At the scalar-relativistic r2SCAN level, an isolated Ti⁰–Mo⁰ atom pair (spin treatment: unrestricted, state: lowest found) shows a net number of unpaired electrons at 0.25 Å of 2, a net number of unpaired electrons at 0.3 Å of 2, a net number of unpaired electrons at 0.35 Å of 4, a net number of unpaired electrons at 0.4 Å of 4, a net number of unpaired electrons at 0.45 Å of 2 and a net number of unpaired electrons at 0.5 Å of 0.00. At the scalar-relativistic ωB97M-V level, an isolated Na⁰–Sc⁰ atom pair (spin treatment: unrestricted, state: lowest found) (remark: unlike r2SCAN's) shows a net number of unpaired electrons at 0.125 Å of 0.00, a net number of unpaired electrons at 0.15 Å of 0.00, a net number of unpaired electrons at 0.2 Å of 2, a net number of unpaired electrons at 1 Å of 2, a net number of unpaired electrons at 1.1 Å of 2 and a net number of unpaired electrons at 1.2 Å of 2. At the scalar-relativistic r2SCAN level, the S–S pair (neutral atoms, isolated) (spin treatment: unrestricted, state: lowest found) shows a net number of unpaired electrons at 0.15 Å of 0.00, a net number of unpaired electrons at 0.2 Å of 0.00, a net number of unpaired electrons at 0.25 Å of 0.00, a net number of unpaired electrons at 0.3 Å of 0.00, a net number of unpaired electrons at 0.35 Å of 0.00 and a net number of unpaired electrons at 0.8 Å of 2. According to scalar-relativistic LDA, an isolated He⁰–Ti⁰ atom pair (spin treatment: unrestricted, state: lowest found) (remark: unlike r2SCAN's) has a net number of unpaired electrons at 0.25 Å of 2, a net number of unpaired electrons at 0.3 Å of 2, a net number of unpaired electrons at 0.35 Å of 2, a net number of unpaired electrons at 1.1 Å of 2 and a net number of unpaired electrons at 1.2 Å of 2. According to scalar-relativistic r2SCAN, an isolated Si⁰–Au⁰ atom pair (spin treatment: unrestricted, state: lowest found) has a net number of unpaired electrons at 2 Å of 1. At the scalar-relativistic CCSD(T) level, an isolated Sb⁰–Ir⁰ atom pair (spin treatment: unrestricted, state: lowest found) (remark: unlike r2SCAN's) shows a net number of unpaired electrons at 0.9 Å of 0.00. According to scalar-relativistic Hartree-Fock, an isolated Be⁰–Ag⁰ atom pair (spin treatment: unrestricted, state: lowest found) (remark: unlike r2SCAN's) has a net number of unpaired electrons at 0.6 Å of 3 and a net number of unpaired electrons at 0.7 Å of 3. According to scalar-relativistic r2SCAN, an isolated Cl⁰–Ge⁰ atom pair (spin treatment: unrestricted, state: lowest found) has a net number of unpaired electrons at 0.5 Å of 3, a net number of unpaired electrons at 0.6 Å of 1, a net number of unpaired electrons at 0.7 Å of 1, a net number of unpaired electrons at 0.8 Å of 1, a net number of unpaired electrons at 0.9 Å of 1 and a net number of unpaired electrons at 1 Å of 1. According to scalar-relativistic r2SCAN, an isolated pair of neutral Be and K atoms (lowest electronic state found, spin-unrestricted) has a net number of unpaired electrons at 1.3 Å of 3, a net number of unpaired electrons at 1.4 Å of 3, a net number of unpaired electrons at 1.5 Å of 3, a net number of unpaired electrons at 1.6 Å of 3, a net number of unpaired electrons at 1.8 Å of 1 and a net number of unpaired electrons at 2 Å of 1. According to scalar-relativistic r2SCAN, an isolated P⁰–Hf⁰ atom pair (spin treatment: unrestricted, state: lowest found) has a net number of unpaired electrons at 0.6 Å of 1, a net number of unpaired electrons at 0.7 Å of 1, a net number of unpaired electrons at 0.8 Å of 1, a net number of unpaired electrons at 0.9 Å of 1, a net number of unpaired electrons at 1 Å of 3 and a net number of unpaired electrons at 1.1 Å of 3. According to scalar-relativistic Hartree-Fock, an isolated Kr⁰–Nb⁰ atom pair (spin treatment: unrestricted, state: lowest found) (remark: unlike r2SCAN's) has a net number of unpaired electrons at 1.1 Å of 5, a net number of unpaired electrons at 1.2 Å of 5, a net number of unpaired electrons at 1.3 Å of 5 and a net number of unpaired electrons at 1.5 Å of 5. At the scalar-relativistic PBE0 level, an isolated pair of neutral Si atoms (lowest electronic state found, spin-unrestricted) (remark: unlike r2SCAN's) shows a net number of unpaired electrons at 0.125 Å of 2. At the scalar-relativistic ωB97M-V level, an isolated Be⁰–B⁰ atom pair (spin treatment: unrestricted, state: lowest found) (remark: unlike r2SCAN's) shows a net number of unpaired electrons at 1.1 Å of 1. At the scalar-relativistic CCSD(T) level, an isolated Co⁰–Bi⁰ atom pair (spin treatment: unrestricted, state: lowest found) (remark: unlike r2SCAN's) shows a net number of unpaired electrons at 1 Å of 0.00, a net number of unpaired electrons at 1.5 Å of 0.00 and a net number of unpaired electrons at 2.2 Å of 2. At the scalar-relativistic r2SCAN level, an isolated Ti⁰–Cu⁰ atom pair (spin treatment: unrestricted, state: lowest found) shows a net number of unpaired electrons at 1.8 Å of 3 and a net number of unpaired electrons at 2 Å of 3. At the scalar-relativistic r2SCAN level, an isolated He⁰–Au⁰ atom pair (spin treatment: unrestricted, state: lowest found) shows a net number of unpaired electrons at 1.4 Å of 1, a net number of unpaired electrons at 1.5 Å of 1, a net number of unpaired electrons at 1.6 Å of 1, a net number of unpaired electrons at 1.8 Å of 1, a net number of unpaired electrons at 2 Å of 1 and a net number of unpaired electrons at 2.2 Å of 1. According to scalar-relativistic r2SCAN, an isolated Ca⁰–Lu⁰ atom pair (spin treatment: unrestricted, state: lowest found) (remark: spin-contaminated, so the true ground state's may differ) has a net number of unpaired electrons at 2.8 Å of 1. According to scalar-relativistic r2SCAN, an isolated pair of neutral F and Se atoms (lowest electronic state found, spin-unrestricted) has a net number of unpaired electrons at 0.45 Å of 1, a net number of unpaired electrons at 0.5 Å of 1, a net number of unpaired electrons at 0.6 Å of 1, a net number of unpaired electrons at 0.7 Å of 1, a net number of unpaired electrons at 0.8 Å of 1 and a net number of unpaired electrons at 0.9 Å of 1. At the scalar-relativistic ωB97M-V level, an isolated V⁰–Cs⁰ atom pair (spin treatment: unrestricted, state: lowest found) (remark: unlike r2SCAN's) shows a net number of unpaired electrons at 2 Å of 4, a net number of unpaired electrons at 2.2 Å of 4, a net number of unpaired electrons at 2.4 Å of 4, a net number of unpaired electrons at 2.6 Å of 4 and a net number of unpaired electrons at 2.8 Å of 4. At the scalar-relativistic r2SCAN level, an isolated Tc⁰–Sn⁰ atom pair (spin treatment: unrestricted, state: lowest found) shows a net number of unpaired electrons at 0.35 Å of 3, a net number of unpaired electrons at 0.4 Å of 1, a net number of unpaired electrons at 0.5 Å of 7, a net number of unpaired electrons at 0.6 Å of 1, a net number of unpaired electrons at 0.7 Å of 1 and a net number of unpaired electrons at 0.8 Å of 1. According to scalar-relativistic Hartree-Fock, an isolated Cu⁰–Rh⁰ atom pair (spin treatment: unrestricted, state: lowest found) (remark: unlike r2SCAN's) has a net number of unpaired electrons at 0.9 Å of 2, a net number of unpaired electrons at 1 Å of 2, a net number of unpaired electrons at 1.5 Å of 2 and a net number of unpaired electrons at 1.6 Å of 2. According to scalar-relativistic r2SCAN, an isolated pair of neutral Xe and Au atoms (lowest electronic state found, spin-unrestricted) has a net number of unpaired electrons at 1 Å of 1, a net number of unpaired electrons at 1.1 Å of 1, a net number of unpaired electrons at 1.2 Å of 1, a net number of unpaired electrons at 1.3 Å of 1, a net number of unpaired electrons at 1.4 Å of 1 and a net number of unpaired electrons at 1.5 Å of 1. At the scalar-relativistic r2SCAN level, an isolated Ni⁰–Sr⁰ atom pair (spin treatment: unrestricted, state: lowest found) shows a net number of unpaired electrons at 0.6 Å of 2, a net number of unpaired electrons at 0.7 Å of 0.00, a net number of unpaired electrons at 0.8 Å of 0.00, a net number of unpaired electrons at 0.9 Å of 0.00, a net number of unpaired electrons at 1 Å of 0.00 and a net number of unpaired electrons at 1.1 Å of 0.00. At the scalar-relativistic CCSD(T) level, an isolated Ti⁰–Tl⁰ atom pair (spin treatment: unrestricted, state: lowest found) (remark: unlike r2SCAN's) shows a net number of unpaired electrons at 2.4 Å of 3. At the scalar-relativistic r2SCAN level, an isolated Na⁰–Bi⁰ atom pair (spin treatment: unrestricted, state: lowest found) (remark: spin-contaminated, so the true ground state's may differ) shows a net number of unpaired electrons at 0.25 Å of 0.00 and a net number of unpaired electrons at 0.8 Å of 0.00. According to scalar-relativistic Hartree-Fock, an isolated La⁰–Hg⁰ atom pair (spin treatment: unrestricted, state: lowest found) (remark: unlike r2SCAN's) has a net number of unpaired electrons at 1.5 Å of 3 and a net number of unpaired electrons at 1.6 Å of 3. According to scalar-relativistic r2SCAN, an isolated pair of neutral In and Sn atoms (lowest electronic state found, spin-unrestricted) has a net number of unpaired electrons at 0.9 Å of 1, a net number of unpaired electrons at 1 Å of 1, a net number of unpaired electrons at 1.1 Å of 1, a net number of unpaired electrons at 1.2 Å of 1, a net number of unpaired electrons at 1.3 Å of 1 and a net number of unpaired electrons at 1.4 Å of 1. At the scalar-relativistic MP2 level, an isolated pair of neutral Ca atoms (lowest electronic state found, spin-unrestricted) (remark: unlike r2SCAN's) shows a net number of unpaired electrons at 0.35 Å of 0.00. According to scalar-relativistic r2SCAN, an isolated pair of neutral Sc and Mo atoms (lowest electronic state found, spin-unrestricted) (remark: spin-contaminated, so the true ground state's may differ) has a net number of unpaired electrons at 2 Å of 3. According to scalar-relativistic LDA, an isolated Cr⁰–Cs⁰ atom pair (spin treatment: unrestricted, state: lowest found) (remark: unlike r2SCAN's) has a net number of unpaired electrons at 1.8 Å of 3. According to scalar-relativistic CCSD(T), an isolated pair of neutral As and Tc atoms (lowest electronic state found, spin-unrestricted) (remark: unlike r2SCAN's) has a net number of unpaired electrons at 0.5 Å of 0.00, a net number of unpaired electrons at 1.3 Å of 0.00, a net number of unpaired electrons at 2 Å of 2 and a net number of unpaired electrons at 2.2 Å of 2. At the scalar-relativistic r2SCAN level, an isolated pair of neutral K and Au atoms (lowest electronic state found, spin-unrestricted) shows a net number of unpaired electrons at 0.3 Å of 2, a net number of unpaired electrons at 0.35 Å of 2, a net number of unpaired electrons at 0.4 Å of 2, a net number of unpaired electrons at 0.45 Å of 2, a net number of unpaired electrons at 0.5 Å of 2 and a net number of unpaired electrons at 0.6 Å of 2.